Computed values

Within SevenNet-l3i5 (machine-learned potential), In2Ga2SbP3 [R3m] (remark: doubtful: the cell and its end members may not have kept one structure) is found to have an alloy formation enthalpy from the R3m parent compounds InGaP₂ and InGaSb₂ of 11.90 meV atom⁻¹.